First-principles data

We ran r2SCAN+rVV10 on P_1 on clean TaC(100) and found that its nearest C neighbor distance at the minimum-energy binding site is 1.79 Å, its perpendicular height over the clean surface's highest atom, in the most favorable site is 1.60 Å, its net atomic charge from Bader analysis at the most stable site is -0.05 e and its adatom local spin magnetic moment, magnitude, by Hirshfeld analysis at the energetically most favorable site is 0.00 μB.